Calculations on a neutral Al atom on Ga's site in clean GaN(0001)-(2×2) with Ga adatoms (1.05 nm² cell) with HSE06-D3(BJ)//r²SCAN+rVV10 (remark: r2SCAN+rVV10 missed its lab check) yield a segregation energy from the fifth atomic layer to an adatom's place (negative if favourable) of 2.21 eV, a segregation energy from the fifth atomic layer to the top atomic layer (a site that bears an adatom) (negative if favourable) of 0.62 eV, a segregation energy from the fifth atomic layer to the top atomic layer (a threefold site) (negative if favourable) of 0.36 eV and an energy of segregation to atomic layer 3 from atomic layer 5 (negative values favor segregation) of -0.09 eV.